compound & case & method & remark & energy cost of deforming the surface to its adsorbed geometry [eV] & molecular deformation energy on adsorption [eV] & interaction energy between the deformed adsorbate and the deformed surface [eV] & nonlocal dispersion contribution to the adsorption energy [eV] \\
\hline
EtSH adsorbed on amorphous SiO2 with 4.1 Si-CH3 per nm² & associative (non-dissociative) adsorption at 0.69 nm⁻² & r2SCAN+rVV10 & one small patch, and a learned potential made the glass & 0.01 & 0.03 & -0.55 & -0.31 \\